Calculated properties

Task: estimate the r²SCAN result for the (100) surface of CsO2Cl in Cmcm (16.2 Å film).
Answer: IP 4.9 eV

Task: estimate the GGA-PBEsol result for the (100) BaAu2GaSi surface in P4/nmm (6.8 Å film).
Answer: work function φ 3.5 eV

Task: estimate the GGA-PBEsol result for Hf3ScAs2 in P-4m2 (remark: doubtful).
Answer: density of states N(E) averaged over approximately EF ± 0.4 eV 0.651 states/eV per atom and energy of mixing ΔE_mix (reference states: Sc2As and Hf2As, both in space group P4/nmm) 52.20 meV atom⁻¹

Task: estimate the SevenNet-0 (machine-learned potential) result for As(Si) in Ge8SiC in Imm2 (1 in 5) (remark: doubtful: it relaxed to a cell whose proportions differ from the given one's by over 8%).
Answer: substitution energy E_sub 0.2 eV

Task: estimate the vdW-DF-cx result for Rh(Co) in Ir7Co in Fm-3m (1 in 4).
Answer: density of states N(E) averaged over approximately EF ± 0.4 eV 1.135 states/eV per atom, spin polarisation near the Fermi level 4.13 % and largest atomic spin magnetic moment 1.136 μ_B

Q: What does GGA-PBEsol give for C(P) (site 1 of 2) in ordered YP0.8Sb0.2 in R-3m (1 in 12)?
A: The substitution energy E_sub is 3.4 eV.

Task: estimate the HISS result for D019 Mg3Y in P63/mmc.
Answer: density of states N(E) averaged over approximately EF ± 0.4 eV 0.590 states/eV per atom

Q: What does LDA give for Pd5AuInSb in Amm2?
A: The formation energy per atom is -0.4 eV per atom.

Q: What does SG4 give for Hf(Y) in YRh2PtB in P2/m (1 in 6) (remark: doubtful: it includes the strain energy of another functional's geometry)?
A: The substitution energy E_sub is 0.5 eV.

Q: What does rVV10 give for Be substituting for Ge in GeBi2Te4 in R-3m (1 in 4)?
A: The substitution energy E_sub is 0.5 eV.

Task: estimate the r²SCAN result for Au(Sn) in atokite (Pd3Sn) (12.5% Au) (remark: doubtful).
Answer: M_tot per cell 0.254 μ_B and largest atomic spin magnetic moment 0.011 μ_B

Q: What does GGA-PBEsol give for a (11-20)-oriented film of PdTe (about 10 Å thick, with Fe for the outermost Pd)?
A: The net spin moment is 0.3 μB/atom.

Q: What does GGA-PBEsol give for La2Te3 in Fddd?
A: The formation energy per atom is -1.5 eV per atom.
In the lab, La2Te3 (I-43d) shows a formation enthalpy of -187.5 kcal/mol, or -1.626 eV/atom (298 K).

Task: estimate the r²SCAN result for CsKPb2Br6 in Amm2.
Answer: bulk modulus B 18 GPa

Q: What does HSE give for the (11-20) YbZn2As2 surface in P-3m1 (6.2 Å film) (remark: doubtful: it includes the strain energy of another functional's geometry)?
A: The surface energy γ is 0.8 J m⁻².

Q: What does r²SCAN give for La2Cr2CSi2 in I4/mmm?
A: The a-axis length is 4.015 angstrom, the cell parameter along the c axis is 16.38 angstrom, the calculated density is 5.660 g/cm3, the mean distance to the closest neighbouring atom is 2.293 angstrom and the shortest interatomic distance is 2.008 angstrom.